Crystal  Case  Functional  Remark  Summed spin population Σρ(C) [electrons]  Summed spin population Σρ(Pt) [electrons]
cubic diamond (carbon)  substitutional platinum (Pt_C), charge -2, spin 1, about C3v symmetry  r2SCAN on HSE06 geometries  the ground state is unsure  1.42  0.58